Computed values

1. lithium bismuth telluride (LiBiTe2) (R-3m): GGA-PBEsol softest optical mode frequency at q = 0 (negative if unstable) 64.00 cm⁻¹
2. potassium rubidium palladium hydride (KRb3Pd2H4) (Amm2), -2.4% uniaxial strain along [010], other dimensions held: MACE-MPA-0 (machine-learned potential) softest optical mode frequency at q = 0 (negative if unstable) 44.29 cm⁻¹
3. Ti-Nb-Ru compound TiNbRu6 (P4/mmm): PET-MAD-S 1.6 (machine-learned potential) softest optical mode frequency at q = 0 (negative if unstable) 118.4 cm⁻¹
4. Mo4ZnInC2 (P-6m2): GGA-PBEsol softest optical mode frequency at q = 0 (negative if unstable) 71.23 cm⁻¹, e-ph resistivity at room temperature (I ∥ ab) 18.90 μΩ cm, phonon-limited resistivity along the c axis at room temperature 139.7 μΩ cm, electron-phonon coupling constant λ 0.508, 300 K electron mean free path 4.840 nm
5. vanadium tungsten titanium silicide (VWTi2Si4) (Pmm2): GGA-PBEsol softest optical mode frequency at q = 0 (negative if unstable) 115.2 cm⁻¹, electron-phonon coupling constant λ 0.590, 300 K electron mean free path 6.914 nm
6. Sc-Co-In compound Sc3CoIn2 (P4/mmm): GGA-PBEsol softest optical mode frequency at q = 0 (negative if unstable) 75.23 cm⁻¹
7. HgZn4Te5 (R3m), at 1 GPa: HSE softest optical mode frequency at q = 0 (negative if unstable) 22.56 cm⁻¹
8. In3BSb4 (I-42m): MACE-MPA-0 (machine-learned potential) softest optical mode frequency at q = 0 (negative if unstable) 51.38 cm⁻¹